DFT results

r²SCAN with half a core hole gives an O atom (neighbours In at 2.09 Å (which has 6 O), In at 2.10 Å (5 O), In at 2.11 Å (6 O)) in amorphous mixed oxide of indium, gallium and zinc in the atomic proportions 4:1:1 (sample 5, generated by quenching, no defect introduced, smeared by 1 eV, energy axis anchored to the peak position measured for ZnO) (remark: such values missed their lab check; a learned potential made the glass) an onset of the O K-edge absorption (where the cross-section reaches 0.25 Mb) of 531.24 eV, a centroid of the O K-edge absorption (over 528 to 548 eV) of 538.21 eV, a peak energy of the O K-edge absorption (1st of 3 peaks) of 533.3 eV, a peak energy of the O K-edge absorption (2nd of 3 peaks) of 537.6 eV and a peak energy of the O K-edge absorption (3rd of 3 peaks) of 539.5 eV.

r²SCAN with half a core hole gives an O atom (neighbours Zn at 1.98 Å (which has 4 O), In at 2.15 Å (5 O), In at 2.21 Å (6 O), In at 2.22 Å (5 O)) in amorphous In-Zn oxide (In:Zn = 2:1) (defect-free, quenched sample 8, 1 eV broadening, energy scale calibrated to ZnO's measured peak) (remark: such values missed their lab check; a learned potential made the glass) an onset of the O K-edge absorption (where the cross-section reaches 0.25 Mb) of 531.64 eV, a centroid of the O K-edge absorption (over 528 to 548 eV) of 538.32 eV, a peak energy of the O K-edge absorption (1st of 2 peaks) of 534.2 eV and a peak energy of the O K-edge absorption (2nd of 2 peaks) of 537.5 eV.

r²SCAN with a full core hole predicts that an O atom (neighbours Ga at 1.81 Å (which has 4 O), Ga at 1.84 Å (4 O), Ga at 2.03 Å (5 O)) in a-Ga2O3 (sample 7, generated by quenching, no defect introduced, smeared by 1 eV, energy axis anchored to the peak position measured for ZnO) (remark: such values missed their lab check; a learned potential made the glass) has an onset of the O K-edge absorption (where the cross-section reaches 0.25 Mb) of 532.13 eV, a centroid of the O K-edge absorption (over 528 to 548 eV) of 539.11 eV, a peak energy of the O K-edge absorption (1st of 3 peaks) of 534.4 eV, a peak energy of the O K-edge absorption (2nd of 3 peaks) of 539.1 eV and a peak energy of the O K-edge absorption (3rd of 3 peaks) of 542.1 eV.

r²SCAN with a full core hole predicts that an O atom (neighbours Ga at 1.84 Å (which has 5 O), Zn at 1.95 Å (4 O), Zn at 1.98 Å (4 O), Zn at 2.28 Å (4 O)) in low-density a-InGaZnO4 (ρ = 5.53 g/cm³) (lower-energy rearrangement of defect-free quenched sample 5, with a broadening of 1 eV, photon energies calibrated to the peak measured for ZnO) (remark: such values missed their lab check; a learned potential made the glass) has an onset of the O K-edge absorption (where the cross-section reaches 0.25 Mb) of 532.51 eV, a centroid of the O K-edge absorption (over 528 to 548 eV) of 538.49 eV, a peak energy of the O K-edge absorption (1st of 2 peaks) of 535.4 eV and a peak energy of the O K-edge absorption (2nd of 2 peaks) of 538.2 eV.